unsupported single-layer h-BN containing one B monovacancy (V_B) with a single Br atom on it (at the saddle point for passage through the sheet) was studied in r2SCAN+rVV10, where its total spin magnetic moment equals 0.00 Bohr magnetons.

Within HSE06, a Ga dangling bond (backed by three N) with Si in place of the Ga near the interface of Al2O3 on Al0.25Ga0.75N(0001) (0.8 Å deep in Al₀.₂₅Ga₀.₇₅N, interface 1, Ga-face (0001) Al₀.₂₅Ga₀.₇₅N/Al₂O₃) (remark: one site in one model; the defect moves or rebonds away from this site; its depth differs with its charge) is found to have a net spin moment of the cell at charge +2 of 0.00 Bohr magnetons, a shortest interatomic distance from the Si atom to a bonded neighbour, N, charge state +2 of 1.757 Å and a net atomic charge on the Si atom from IAO population analysis, charge state +2 of 1.47 e.